compound  symmetry  functional  result
MgFeTeO6  P312  r2SCAN+U  avg. on-site spring constant k of Mg 97 N/m; avg. on-site spring constant k of Fe 397 N/m; avg. on-site spring constant k of Te 698 N/m; avg. on-site spring constant k of O 232 N/m
MgGe(BO$_{3}$)$_{2}$  R-3  r2SCAN  avg. on-site spring constant k of Mg 144 N/m; avg. on-site spring constant k of Ge 439 N/m; avg. on-site spring constant k of B 635 N/m; avg. on-site spring constant k of O 375 N/m
Sr$_{2}$MgBiSb  Cmc2$_{1}$  r2SCAN+rVV10  avg. on-site spring constant k of Sr 59 N/m; avg. on-site spring constant k of Mg 66 N/m; avg. on-site spring constant k of Bi 76 N/m; avg. on-site spring constant k of Sb 82 N/m
Ge$_{2}$SiAs$_{3}$  C2/m  r2SCAN+rVV10  avg. on-site spring constant k of Ge 195 N/m; avg. on-site spring constant k of Si 209 N/m; avg. on-site spring constant k of As 155 N/m